Crystal & Space group & Case & Theory & Remark & Computed band gap [eV] \\
\hline
Ga5InN6 & P2/m & on the lattice of Sc5InN6 & DFT-PBEsol & doubtful: the gap is so narrow that the bands may be crossed or inverted & 0.05 \\
IrS$_{6}$SnV & Cm & - & rev-vdW-DF2 & doubtful: the gap is so narrow that the bands may be crossed or inverted & 0.06 \\